Simulation summary

## [Cu(NH2OH)3(H2O)3]²⁺ in aqueous solution, octahedral, doublet, ligand bound by 1 O on N and 2 amine N, protonated at O on N ×2 and amine N; ligand, in any protonation state: hydroxylamine
ωB97M-V/SMD//B3LYP-D4 with no outer waters results
Wiberg bond order from Cu to the ligand's O on N: 0.23
ligand amine N–Cu Wiberg bond order: 0.24
lowest Cu–OH2 Wiberg bond index: 0.05
Cu–H₂O Wiberg bond order (highest value): 0.15